[r2SCAN with HSE06 band edges] Ru/ZnSe(001) Schottky junction (remark: this method failed a lab check: a barrier's change between two contacts on one III–V crystal; this method failed a lab check: a barrier's change between two nitrides or other such compounds on Si or Ge): electron barrier = 1.56 eV, hole barrier = 0.73 eV